First-principles data

Crystal	Space group	System	Method	Energy relative to the unstrained cell [meV/atom]	Mean in-plane stress, positive in tension [GPa]
FeNi2	Cmmm	-1.5% biaxial strain in the (100) plane	EAM (force field)	6.373	-7.046